DFT results

Task: estimate the r2SCAN result for orthorhombic Au$_{4}$Pt in Cmmm.
Answer: worst-axis resistivity scaling figure of merit ρ$_{0}$ × λ 12.8 ×10⁻¹⁶ Ω m²